Simulation summary

- hawleyite (CdS), interstitial F: DFT (r2SCAN) dNN(F–S) at q = +1 1.70 Å